Calculated properties

- Re₂IrNi₃Ga₂ (space group P4̄m2, tetragonal), on the lattice of Mn2IrNi3Ga2: HSE06 hybrid DFT calculated bandgap energy 0.00 eV
- molybdenum(IV) oxybromide (space group C2/m, monoclinic), +1.2% biaxial strain in the (100) plane: rev-vdW-DF2 calculated bandgap energy 0.00 eV
- Ir₂As₃N (space group P2₁, monoclinic): HSE03 calculated bandgap energy 0.75 eV
- Mn₂Co₃Pt₄Ni₃ (space group P2/m, monoclinic), +4.5% biaxial strain in the (001) plane, other dimensions held: r2SCAN meta-GGA calculated bandgap energy 0.00 eV
- rock salt lead(II) telluride (space group Fm3̄m, cubic), +2.4% shear strain between [110] and [001]: HISS calculated bandgap energy 1.08 eV [experiment: unstrained PbTe (cubic, Fm-3m): band gap 0.29 eV (300 K)]
- FeSn₄ (space group P4/mcc, tetragonal), +1% biaxial strain in the (001) plane: DFT (PBEsol) calculated bandgap energy 0.00 eV
- Y6AsP4Bi (space group C2/m), +1.6% uniaxial strain along [001], other dimensions held: HSE06 hybrid DFT calculated bandgap energy 0.00 eV
- KAgO₂ (space group Pmmm, orthorhombic): rSCAN calculated bandgap energy 0.97 eV